monoclinic TiNbSi4 (space group C2), Hf at the Ti position, on 1 of 5 sublattice sites by DFT (PBEsol) -> substitution energy E_sub 0.2 eV
trigonal WMoN2 (space group P3m1), Nb at the W position (site 2 of 2), on 1 of 8 sublattice sites by PET-OMAD-S (machine-learned potential) -> substitution energy E_sub -1.6 eV
WMoS2Se2 (space group P-6m2), Nb substituting for Mo, 1 in 4 by DFT-LDA (remark: doubtful: it includes the strain energy of another functional's geometry) -> substitution energy E_sub -0.8 eV
NaCl-type cesium chloride, Rb at the Cs position, on 1 of 16 sublattice sites by DFT-LDA -> substitution energy E_sub 0.2 eV
trigonal Sn2S3Te (space group P3m1), Se at the Te position, on 1 of 4 sublattice sites by vdW-DF (remark: doubtful: it includes the strain energy of another functional's geometry) -> substitution energy E_sub -0.6 eV
cubic InGa (space group Pm-3m), Al at the Ga position, on 1 of 16 sublattice sites by PET-MAD-S 1.6 (machine-learned potential) -> substitution energy E_sub 0.3 eV
rhombohedral Ge3Si3N8 (space group R3), O at the N position (next to 3 Si), on 1 of 16 sublattice sites by PW91 (remark: doubtful: it includes the strain energy of another functional's geometry) -> substitution energy E_sub 0.6 eV
rock-salt titanium mononitride, C at the N position, on 1 of 16 sublattice sites by MACE-MPA-0 (machine-learned potential) -> substitution energy E_sub 1.4 eV
trigonal Ge3Sn (space group P3m1), As at the Ge position (next to 1 Ge and 3 Sn), on 1 of 27 sublattice sites by DFT (PBE) -> substitution energy E_sub 0.0 eV
hexagonal indium(III) nitride, Cd at the In position, on 1 of 18 sublattice sites by SevenNet-0 (machine-learned potential) -> substitution energy E_sub 1.4 eV
cubic niobium metal (space group Im-3m), Hf on a lattice site, on 1 of 32 sublattice sites by DFT (PBEsol) -> substitution energy E_sub 0.2 eV
HfSeS (space group P3m1), Al substituting for Hf (site 1 of 2), 1 in 8 by vdW-DF-cx (remark: doubtful: it includes the strain energy of another functional's geometry) -> substitution energy E_sub 2.7 eV